Computed values

- Sr2In3Bi2 (space group C2/m): r2SCAN+rVV10 worst-axis ρ0λ 53.4 ×10⁻¹⁶ Ω m²
- CsAgMn2I8 (space group R-3): r2SCAN+U+rVV10 worst-axis ρ0λ 160 ×10⁻¹⁶ Ω m², charge-current spin polarization Pj 100 %
- Hf4Ru5Ga (space group P4/mmm): r2SCAN worst-axis ρ0λ 34.8 ×10⁻¹⁶ Ω m²
- TaV2Rh (space group P42/mmc): r2SCAN worst-axis ρ0λ 15.9 ×10⁻¹⁶ Ω m²
- Y6SbP2Te3 (space group C2/m): r2SCAN+rVV10 worst-axis ρ0λ 61.3 ×10⁻¹⁶ Ω m²
- CePS (space group Pnma): r2SCAN worst-axis ρ0λ 650 ×10⁻¹⁶ Ω m², charge-current spin polarization Pj 14 %
- Co2Rh7 (space group P-31m): r2SCAN worst-axis ρ0λ 14.4 ×10⁻¹⁶ Ω m²
- LuRu4B4 (space group I41/acd): r2SCAN worst-axis ρ0λ 23.9 ×10⁻¹⁶ Ω m²
- IrPdPt6 (space group P4/mmm): r2SCAN worst-axis ρ0λ 7.33 ×10⁻¹⁶ Ω m², charge-current spin polarization Pj 2 %
- Ca3La2YTe6 (space group C2/m): r2SCAN+rVV10 worst-axis ρ0λ 37.8 ×10⁻¹⁶ Ω m²
- LaAgAl (space group C2/m): r2SCAN worst-axis ρ0λ 29.3 ×10⁻¹⁶ Ω m²
- ZrRh2 (space group Pnma): r2SCAN worst-axis ρ0λ 30.1 ×10⁻¹⁶ Ω m²